First-principles data

Task: estimate the PBEsol result for HfAuAgZn (F-43m).
Answer: stiffness matrix element C44 58.15 GPa and Voigt-Reuss-Hill Poisson ratio ν_VRH 0.423

Task: estimate the r²SCAN result for monoclinic Cs4Si2AsP3 (#8).
Answer: average electronic part of the relative permittivity 5.200 and polarization-averaged long-wavelength refractive index 2.280

Q: What does BLYP give for hexagonal PdSn (#194) (remark: without LO-TO splitting)?
A: The highest phonon wavenumber at q = 0 (without LO–TO splitting) is 168 cm⁻¹.

Q: What does LDA give for rhombohedral Y3Ge2 (#166)?
A: The DOS within ~0.2 eV of EF is 1.281 states/eV per atom.